When the reactant complex for the gas-phase reaction of Si(OCH₃)₃(CH₂CH₂CH₃) with SiH(OSiH₃)₃ to give Si(OCH₃)₂(CH₂CH₂CH₃)(Si(OSiH₃)₃) and CH₃OH (singlet; second reactant: a molecular model of a hydride; surface modeled: silica) is calculated with ωB97M-V//ωB97X-D3(BJ) (remark: not checked against measurements), the enthalpy at 298 K relative to the separated reactants is -37.0 kJ/mol.
We ran HSE06 on interstitial H in amorphous Ga-Zn oxide (Ga:Zn = 1:5) (mean over 12 sites with 2 Zn around the site) (remark: a learned potential made the glass; probably too shallow; leaves out levels buried in the valence band) and found that its filled Kohn-Sham level of H relative to the conduction band minimum (charge -1) is -2.06 eV.
We ran PBEsol on the band of the Si-O stretch of O bonded to Hf and Si (mixed with the antisymmetric Hf-O stretch of O bonded to Hf and Si; the 3rd highest in wavenumber of 3 such; one mode per cell) at the reacting site after the step O-H* + (O)2HfCl2* → (O)3HfCl* + HCl (earlier: HfCl4 binds at O-H and loses Cl as HCl, then the grafted group loses Cl as HCl to another O-H) on amorphous SiO₂ with 4.1 OH/nm² (1.5 nm² supercell) (remark: not checked against measurements; one small patch, and a learned potential made the glass; the product may have lower forms) and found that its infrared intensity (per cell, field normal to the surface) is 12 km/mol.
When substitutional C on the Cl site in freestanding BiOCl monolayer is calculated with dielectric-dependent range-separated hybrid r2SCAN (remark: the same atoms are lower as another defect; one charge is never the lowest in HSE06 (negative U); such values missed their lab check), the transition level above valence band (0/-1) is 2.92 eV, the transition level below conduction band (0/-1) is 2.02 eV and the transition level relative to the vacuum level (0/-1) is -5.89 eV.
When an O vacancy holding one H (charge 0; as H on metal; the missing O was bonded to 3 In; nearest metals In at 2.0 Å, In at 2.3 Å, In at 2.5 Å, In at 3.0 Å and In at 3.5 Å) in In-Ga-Zn oxide (amorphous, 3:2:1 metal atomic ratio) is calculated with HSE06 on r2SCAN geometries (remark: not checked against measurements; a learned potential made the glass; it may ionize in a larger cell; this form is never the stable one in HSE06), the standard deviation of the whole ESR pattern from In, Ga and H hyperfine splittings is 323.1 mT, the standard deviation of the whole ESR pattern from In, Ga and H hyperfine splittings (without the nucleus that adds most) is 177.2 mT and the participation ratio of the spin (as a share of a cell of about 170 atoms) is 0.049.
We ran RPBE on rescaled r2SCAN geometries on the V_Ta–F complex in TaN [P6̄2m] (lowest in energy of the symmetry-distinct Ta sites, F coordination: 3 Ta + 6 N, incl. vacancy formation relative to elemental Ta, HF reacting to give trapped F and free H₂) (remark: not checked against measurements) and found that its solution energy (without zero-point energy) is 2.95 eV and its solution energy (with zero-point energy from r2SCAN) is 2.93 eV.
When the (N_Si–C_Si) defect complex in Si (charge 0, spin 1/2, about C3v symmetry, nucleus: Si with 1 C at 1.90 Å and 3 Si at 2.38 to 2.41 Å, 1.9 Å from the atom with the most spin, mean of 3 alike) is calculated with HSE06 (remark: sensitive to the k-mesh; rough, as it's sensitive to the k-mesh; the isotropic part lacks core polarization), the isotropic ²⁹Si hyperfine coupling a is 34.8 MHz and the axial ²⁹Si hyperfine coupling b (A∥ = a + 2b) is 0.78 MHz.
When the gas-phase oxidative addition Rh(Me-amd)(CO)2 + NH3 → RhH(Me-amd)(NH2)(CO)2 (Me-amd: N,N'-dimethylacetamidinate) is calculated with r2SCAN-D4//ωB97X-D3(BJ) (remark: the same calculation in ωB97M-V missed its lab check on transition metals' reaction enthalpies; a species has a lower, rearranged form), the reaction enthalpy at 298 K is 87.8 kJ/mol.
We ran rev-vdW-DF2 on a single F impurity on a lattice site in the uppermost plane of the stepped (321) surface of Mo (fluorine relaxes away from the ideal site) (remark: this method missed its lab check on pure metals; metastable, as the impurity lies lower away from the site) and found that its substitution energy (F taken from gaseous HF minus ½ H2, Mo returned to solid Mo) is -1.30 eV and its segregation energy (from the like site 4.0 Å deep, negative if this site is favored) is -4.96 eV.
We ran LAK on r2SCAN geometries on an In atom (bonded to 6 O; 3.62 Å from the defect) at interstitial H (charge +1; as a hydroxyl; nearest metals In at 2.6 Å, In at 2.6 Å, In at 2.6 Å, In at 3.1 Å and In at 3.5 Å) in amorphous In2O3 (remark: such values missed their lab check, which had only other elements; a learned potential made the glass) and found that its quadrupole coupling C_Q of ¹¹⁵In is -128 MHz.
We ran HSE06 on r2SCAN+rVV10 geometries on I41/amd TiO₂ (anatase) as a freestanding (101) slab 3 cation layers thick (nothing adsorbed on either face) (remark: not checked against measurements; the k-mesh can miss a band edge) and found that its electron affinity (from the bulk band edge, mean of both faces) is 4.83 eV.
When a Cl atom (in ClIn; bonded to In) of reacted InCl3 (split into ClIn (on Ru) and 2 × Cl (on Ru)) on bare Ru(0001) (coverage 0.99 per nm²) is calculated with r2SCAN on r2SCAN+rVV10 geometries (remark: other products may be lower), the Bader charge of Cl (ground state) is -0.56 e.
When the (Hᵢ–Ga_Hf) defect complex in ZrHfO₄ [Pc] (polar orthorhombic phase, Hf and Zr in alternate (001) planes, charge 0, atom: O with 1 H at 0.98 Å, 1 Ga at 2.04 Å, 1 Hf at 2.36 Å and 1 Zr at 2.38 Å, 1.0 Å from the defect) is calculated with HSE06 ΔSCF on r2SCAN geometries (remark: such values missed their lab check), the core-level O 1s binding-energy shift (relative to the same site in the perfect crystal) is 1.86 eV and the core-level O 1s binding-energy shift (relative to the mean over O's sites in the perfect crystal) is 1.62 eV.
We ran RPBE on rescaled rev-vdW-DF2 geometries on In in place of one Si atom in the top plane of the Si-terminated MnP-type RhSi(011) surface (axes b < a < c) (remark: the same calculation in rev-vdW-DF2 missed its lab check on pure metals) and found that its substitution energy (In taken from gaseous InH3 minus 3/2 H2, Si returned to solid Si) is -1.17 eV and its segregation energy (from the like site 4.2 Å deep, negative if this site is favored) is -1.60 eV.
We ran PBEsol on wurtzite GaN doped with 33.3% Lu on the cation sites (film orientation (0001), 0% biaxial strain, Ga₃₂Lu₁₆N₄₈ simulation cell, one quasi-random structure) (remark: not checked against measurements) and found that its static permittivity perpendicular to c (at fixed strain) is 11.03 and its static permittivity along c (at fixed strain) is 13.62.
We ran harmonic transition-state theory on r2SCAN+rVV10//rev-vdW-DF2 on the reaction Al(C2H5)2(acac)* → Al(C2H5)(acac)* + C2H5* on Al/Rh-terminated RhAl(110) (acac: acetylacetonate) (remark: the same calculation in rev-vdW-DF2 missed its lab check on barriers; DFT didn't follow the whole path) and found that its log10 of the forward rate constant in s⁻¹ (200 °C) is 8.7, its log10 of the forward rate constant in s⁻¹ (300 °C) is 9.3, its log10 of the forward rate constant in s⁻¹ (400 °C) is 9.7, its log10 of the backward rate constant in s⁻¹ (300 °C, per site at unit coverages) is 5.4 and its log10 of the reaction probability per collision from the gas (300 °C) is 0.0.
When the Si–F bond-breaking reaction in water between H₃PO₄ and the Si(SiH₃)₃–F cluster model of halogen-etched Si (3 extra explicit H2O, [etchant] = 1 M, associative pathway) is calculated with ωB97M-V/SMD//B3LYP-D4 (remark: this method missed its lab check; in ωB97M-V/SMD it lies below a neighboring minimum, so is no barrier from that side), the Gibbs energy of the first transition state relative to the separated reactants (Si-O forms and H transfer, 25 °C) is 40.2 kJ/mol.
When a C dangling bond (backed by three Si, a C adatom over a second-layer C) near the interface of nitrided SiO2 on the polar faces of 4H-SiC (0.5 Å into the amorphous SiO2 from interface 1, the Si face, (0001), of 4H-SiC against nitrided SiO2, total charge +1, reaction: C-H + H on an anion → bare C + H2) is calculated with HISS (remark: one path at one site in one model; the bonds that change differ from those named; an end point may not be fully relaxed; more than one step, with one saddle converged; the path dips below its start; the reactants have a lower arrangement; the same calculation in HSE06 missed its lab check), the forward barrier is 1.30 eV.
When gaseous PH2(NH2) (name: aminophosphine) is calculated with B2GP-PLYP-D3(BJ)//ωB97X-D3(BJ) (remark: not checked against measurements), the vertical ionization energy is 9.77 eV and the adiabatic ionization energy is 8.42 eV.
When Ni2Ga3 [P-3m1] ((11-20) top surface, current along [0001], single crystal with fully diffuse surfaces) is calculated with r2SCAN + a Boltzmann size-effect model (remark: not checked against measurements; its bulk resistivity comes from a calculation that missed its lab check), the square-wire resistivity at 295 K (5 nm wide) is 30.7 μΩ cm, the square-wire resistivity at 295 K (10 nm wide) is 21.2 μΩ cm and the square-wire resistivity at 295 K (20 nm wide) is 15.6 μΩ cm.
We ran harmonic transition-state theory on rev-vdW-DF2 on the SiFI₂* → SiFI* + I* step on the Si-terminated PtSi(011) slab (axes b < a < c) (remark: this method missed its lab check on barriers; the saddle has no imaginary mode on a rigid slab) and found that its log10 of the forward rate constant in s⁻¹ (200 °C) is 12.2, its log10 of the forward rate constant in s⁻¹ (300 °C) is 12.3, its log10 of the forward rate constant in s⁻¹ (400 °C) is 12.3 and its log10 of the backward rate constant in s⁻¹ (300 °C, per site at unit coverages) is 8.1.
We ran PBEsol on randomly placed interstitial C atoms in Co [P63/mmc] (6.2 per 100 lattice sites, begun with parallel moments) and found that its density of states at the Fermi level is 0.88 states/(eV atom).
We ran transition-state theory on RPBE//r2SCAN+rVV10 on the reaction SiHCl3(g) → SiHCl2* + Cl* (dissociative adsorption; SiHCl2 goes to the C atom and Cl to the Si atom) at the two atoms of one dimer (bare Si and bare C) on otherwise H-covered Si(001)-2×1 (2.36 nm² cell) (remark: r2SCAN+rVV10 missed its lab check on barriers) and found that its log10 of the rate of crossing the barrier in s⁻¹ (from the gas at 1 Torr, per free site, 400 °C) is -4.2, its log10 of the rate of crossing the barrier in s⁻¹ (from the gas at 1 Torr, per free site, 600 °C) is -2.8, its log10 of the rate of crossing the barrier in s⁻¹ (from the gas at 1 Torr, per free site, 800 °C) is -2.0 and its log10 of the rate of crossing the barrier in s⁻¹ (from the gas at 1 Torr, per free site, 1000 °C) is -1.4.
We ran HSE06 on oxygen vacancy (V_O) close to the interface between amorphous Al₂O₃ and amorphous In₃GaZn₂O₈ (1.2 Å from interface 1 in a-Al₂O₃, coordinated by 3 Al) (remark: one site in one model) and found that its net spin moment (charge state +1) is 1 μB, its shortest distance across the vacancy, Al-Al (charge state +1) is 3.07 Å and its largest Hirshfeld spin of one atom, on Al (charge state +1) is 0.29 μB.
We ran r2SCAN+rVV10 on one NH3 molecule in hydrogenated amorphous silicon carbon nitride (SiCN:H) with 21 at.% H (model composition Si₄₆N₃₂C₂₆H₂₈) (activated complex at the bottleneck of one simulation box, ring composition Si9C3N6, nearest atom of the unperturbed glass 1.9 Å from the center, minimum guest–host separation r(H···H) = 1.66 Å) (remark: the glass is a bond-switching model; for the intact gas, which may also react with the glass) and found that its harmonic wavenumber of the guest with the glass held still (highest mode) is 3630 cm-1, its harmonic wavenumber of the guest with the glass held still (2nd highest mode) is 3570 cm-1, its harmonic wavenumber of the guest with the glass held still (3rd highest mode) is 3450 cm-1, its harmonic wavenumber of the guest with the glass held still (4th highest mode) is 1640 cm-1, its harmonic wavenumber of the guest with the glass held still (5th highest mode) is 1560 cm-1 and its harmonic wavenumber of the guest with the glass held still (6th highest mode) is 970 cm-1.
We ran ωB97X-D3(BJ) on gaseous Rh(iPr-amd) (name: (N,N'-diisopropylacetamidinato)rhodium) (remark: a ground state's spin is unsure) and found that its Rh-N distance (center to ligand) is 2.034 Å and its N-Rh-N angle is 64 degrees.
We ran harmonic transition-state theory on RPBE//rev-vdW-DF2 on the splitting of surface-bound MoO(NH₂)(OH) into surface-bound MoO(NH)(OH) and one hydrogen adatom on the (001) face of beta-Mo₂N terminated by molybdenum and nitrogen (remark: the program warned about an electronic state) and found that its log10 of the forward rate constant in s⁻¹ (200 °C) is 0.4, its log10 of the forward rate constant in s⁻¹ (300 °C) is 2.7, its log10 of the forward rate constant in s⁻¹ (400 °C) is 4.4 and its log10 of the backward rate constant in s⁻¹ (300 °C, per site at unit coverages) is 1.5.
We ran transition-state theory on r2SCAN+rVV10 on the reaction [C6H6N]* + MoOF4 → F* + [C6H6N]MoOF3* at a full inhibitor layer of aniline (bound by aniline → C6H6N* + ½ H2; 4.5 per nm²) on clean TiN (100) facet (1.78 nm² slab cell, gas phase at 10 Pa) (remark: not checked against measurements; from a constrained structure, not a true saddle; in the adsorbed product the ligand only bridges to the surface; other bonds change too; the adsorbed precursor is ionized, so this holds only at about one per cell; the top may be a constrained point on the way into the layer; with estimated vibrations) and found that its log10 of the net rate per site in s⁻¹, ignoring competing reactions (250 °C) is -6.4, its log10 of the net rate per site in s⁻¹, ignoring competing reactions (400 °C) is -5.0 and its log10 of the net rate per site in s⁻¹, ignoring competing reactions (550 °C) is -4.0.
We ran scalar-relativistic ωB97M-V on an isolated pair of neutral Ba and Ir atoms (lowest electronic state found, relative to the separate atoms) (remark: not checked against measurements) and found that its interaction energy (0.9 Å apart) is 533.3 eV, its interaction energy (1 Å apart) is 331.8 eV and its interaction energy (1.1 Å apart) is 206.4 eV.
When *SiHI₃ → *SiI₃ + *H on the Ni/Si-terminated NiSi(111) facet is calculated with optB88-vdW//rev-vdW-DF2 (remark: not checked against measurements), the reaction energy (each species adsorbed separately) is -1.49 eV.
When a Cl atom (bonded to Al and 2 Ru of the surface; one of 2 alike) of reacted Cl2 (split into 2 × Cl (on Al and Ru)) on clean (110)-oriented RuAl surface (adsorption density 1.00 nm⁻²) is calculated with PBEsol ΔSCF on r2SCAN+rVV10 geometries (remark: not checked against measurements; other products may be lower), the core-level Cl 2p3/2 binding-energy shift (relative to Cl bonded to Cl in gaseous Cl2, after adding the adsorbate-free surface's work function) is -4.08 eV.
When the reaction Co(Cp)* → Co(cyclo[CCHCHCHCH])* + H* on Si-terminated CoSi2(111) precovered with 2.0 Co(Cp) per nm² (1.49 nm² surface supercell) is calculated with r2SCAN+rVV10//rev-vdW-DF2 (remark: the same calculation in rev-vdW-DF2 missed its lab check on clean surfaces' barriers; only an estimate, as no saddle converged; the clean surface's cell may differ in width; it binds differently on the clean surface), the energy of the transition state less that on the clean surface, both relative to the gas is 0.70 eV.